compound	symmetry	functional	result
O8 Ta2 Zn1 Zr1	P-1, #2	r2SCAN	ρ 8.42 g/cm3; E$_{coh}$ per atom 6.78 eV per atom
Ag2MgTe2	P-3m1	r²SCAN+rVV10	ρ 6.63 g/cm3; E$_{compound}$ − E$_{competing}$ phases 41 meV/atom; E$_{coh}$ per atom 3.05 eV per atom
B6 Sc1 Ti2	R-3m, #166	r2SCAN	ρ 4.22 g/cm3; E$_{compound}$ − E$_{competing}$ phases 13 meV/atom; E$_{coh}$ per atom 6.63 eV per atom; total DOS at the Fermi energy 0.21 per eV per atom
Cu2 Hg1 S2 Se2 Sn1	C2, #5	r2SCAN	ρ 6.05 g/cm3; E$_{compound}$ − E$_{competing}$ phases 20 meV/atom; E$_{coh}$ per atom 3.17 eV per atom; total DOS at the Fermi energy 0.01 per eV per atom
Cu1 Si1 Y1	P6$_{3}$/mmc, #194	r2SCAN	ρ 5.37 g/cm3; E$_{compound}$ − E$_{competing}$ phases -66 meV/atom; E$_{coh}$ per atom 4.96 eV per atom; total DOS at the Fermi energy 0.41 per eV per atom
Mn1 O4 Tl3	P6$_{3}$, #173	r²SCAN+U	ρ 7.25 g/cm3; E$_{compound}$ − E$_{competing}$ phases 54 meV/atom
Mo1 Tc1	P-3m1, #164	r²SCAN+rVV10	ρ 10.80 g/cm3; E$_{compound}$ − E$_{competing}$ phases 84 meV/atom; E$_{coh}$ per atom 6.21 eV per atom; total DOS at the Fermi energy 1.01 per eV per atom
Al1 As7	P2$_{1}$3, #198	r²SCAN+rVV10	ρ 4.54 g/cm3; E$_{compound}$ − E$_{competing}$ phases 171 meV/atom; E$_{coh}$ per atom 3.13 eV per atom